First-principles data

Calculations on an isolated pair of neutral Hf and Pb atoms (lowest electronic state found, spin-unrestricted) with scalar-relativistic MP2 (remark: unlike r2SCAN's) yield a net number of unpaired spins (1.2 Å apart) of 2 and a net number of unpaired spins (1.5 Å apart) of 0.00. With scalar-relativistic r2SCAN, we obtain for the S + Lu system (two neutral atoms in free space) (lowest electronic state found, unrestricted calculation) a net number of unpaired spins (0.25 Å apart) of 3, a net number of unpaired spins (0.3 Å apart) of 1, a net number of unpaired spins (0.35 Å apart) of 1, a net number of unpaired spins (0.4 Å apart) of 1, a net number of unpaired spins (0.45 Å apart) of 1 and a net number of unpaired spins (0.5 Å apart) of 1.